Simulation summary

| Compound | Symmetry | System | Method | Result |
|---|---|---|---|---|
| LaZrPt2Ge2 | P-3m1 | - | MACE-MPA-0 (machine-learned potential) | shear modulus (VRH average) 42.17 GPa; Young's modulus E in the Hill approximation 111.6 GPa; C11 205.5 GPa; C12 85.81 GPa; C13 77.60 GPa; C33 108.1 GPa |
| Y5CoLi4 | P4/mmm | - | PET-OMat-S (machine-learned potential) | shear modulus (VRH average) 17.71 GPa; Young's modulus E in the Hill approximation 45.71 GPa; C11 61.14 GPa; C12 28.72 GPa; C13 28.07 GPa; C33 41.96 GPa |
| Sc3Ni2Hg | P4/mmm | - | PET-OMat-S (machine-learned potential) | shear modulus (VRH average) 42.37 GPa; Young's modulus E in the Hill approximation 110.4 GPa; C11 148.4 GPa; C12 65.04 GPa; C13 66.41 GPa; C33 146.1 GPa |
| Cu2MnSiSSe3 | Cm | on the lattice of Cu2CdSiSSe3 | PET-OMat-S (machine-learned potential) | shear modulus (VRH average) 25.42 GPa; Young's modulus E in the Hill approximation 65.78 GPa; polycrystalline Poisson's ratio ν (Hill average) 0.294; speed of sound (longitudinal, polycrystalline) 4.399 km/s; v_t (polycrystal) 2.376 km/s; θ_D from elastic constants 281.4 K |